Simulation summary

r²SCAN run on hexagonal IrCo3 (space group P-6m2, No. 187) finished: Im ε_inter at ħω = 3 eV = 17, Im ε_inter at ħω = 5 eV = 5.7
r²SCAN run on tetragonal In4Hf2Y (space group I4/mmm, No. 139) finished: Im ε_inter at ħω = 3 eV = 13, Im ε_inter at ħω = 5 eV = 11
r²SCAN run on cubic ZnPdLa4 (space group F-43m, No. 216) finished: Im ε_inter at ħω = 3 eV = 7.9, Im ε_inter at ħω = 5 eV = 6.3
r²SCAN run on cubic SnZnLa2 (space group Fm-3m, No. 225) finished: Im ε_inter at ħω = 0.5 eV = 25, Im ε_inter at ħω = 0.75 eV = 41, Im ε_inter at ħω = 1 eV = 32, Im ε_inter at ħω = 1.25 eV = 42, Im ε_inter at ħω = 1.5 eV = 19, Im ε_inter at ħω = 2 eV = 20
r²SCAN run on orthorhombic NbTiSb (space group Pnma, No. 62) finished: Im ε_inter at ħω = 0.5 eV = 65, Im ε_inter at ħω = 0.75 eV = 44, Im ε_inter at ħω = 1 eV = 36, Im ε_inter at ħω = 1.25 eV = 31, Im ε_inter at ħω = 1.5 eV = 27, Im ε_inter at ħω = 2 eV = 22
r²SCAN run on RhCu2Zn (space group I-4m2) finished: Im ε_inter at ħω = 0.5 eV = 24, Im ε_inter at ħω = 0.75 eV = 21, Im ε_inter at ħω = 1 eV = 27, Im ε_inter at ħω = 1.25 eV = 23, Im ε_inter at ħω = 1.5 eV = 22, Im ε_inter at ħω = 2 eV = 18
r²SCAN run on tetragonal CoFe3 (space group P4/nmm, No. 129) finished: Im ε_inter at ħω = 0.5 eV = 44, Im ε_inter at ħω = 0.75 eV = 28, Im ε_inter at ħω = 1 eV = 30, Im ε_inter at ħω = 1.25 eV = 23, Im ε_inter at ħω = 1.5 eV = 19, Im ε_inter at ħω = 2 eV = 17
r²SCAN run on cubic In5MgS8 (space group F-43m, No. 216) finished: Im ε_inter at ħω = 3 eV = 0.86, Im ε_inter at ħω = 5 eV = 8.0